{"formula": "C14H8Cd3N10S6", "sg": "P-1", "xc": "r2SCAN+rVV10", "formation energy [eV/atom]": 0.03}
{"formula": "K3CuO3", "sg": "P-1", "xc": "r2SCAN + SOC", "valence spin splitting [meV]": 0.00, "valence spin splitting coefficient α [eV Å]": 0.00, "conduction spin splitting [meV]": 0.00, "conduction spin splitting coefficient α [eV Å]": 0.00}
{"formula": "EuYPb6", "sg": "P4/mmm", "xc": "r2SCAN", "electrons per atom (filled shells, Eu 5d)": 1.7, "band centre from the Fermi level (filled shells, Eu 5d) [eV]": -3.47, "electrons per atom (filled shells, Eu 4f)": 6.9, "band centre from the Fermi level (filled shells, Eu 4f) [eV]": -0.64, "electrons per atom (filled shells, Y 4d)": 2.0, "band centre from the Fermi level (filled shells, Y 4d) [eV]": -2.39}
{"formula": "Ca3IrAl3Ge2", "sg": "P-62m", "xc": "r2SCAN", "unscreened plasma energy of free electrons [eV]": 3.66, "least unscreened plasma energy over polarisations [eV]": 2.95, "lowest plasmon [eV]": 14.27, "sunlight absorbed by an opaque piece [%]": 52, "daylight through a 10 nm film [%]": 26, "width of hyperbolic range [eV]": 0.00}
{"formula": "AgCuNiF6", "sg": "P-1", "xc": "r2SCAN+U", "mean Bader charge (Ag) [e]": 1.30, "mean Bader charge (Cu) [e]": 1.45, "mean Bader charge (Ni) [e]": 1.51, "mean Bader charge (F) [e]": -0.71}
{"formula": "La3NiRh2InSn2", "sg": "Amm2", "xc": "r2SCAN", "electrons per atom (filled shells, Sn 5s)": 1.3, "band centre from the Fermi level (filled shells, Sn 5s) [eV]": -7.54, "electrons per atom (filled shells, Sn 5p)": 2.8, "band centre from the Fermi level (filled shells, Sn 5p) [eV]": -2.64}
{"formula": "Ca2Zn10Al", "sg": "Pnnm", "xc": "r2SCAN", "volume [Å³/atom]": 17.7}
{"formula": "AgSn2Te3", "sg": "Immm", "xc": "r2SCAN+rVV10", "formation energy [eV/atom]": -0.22}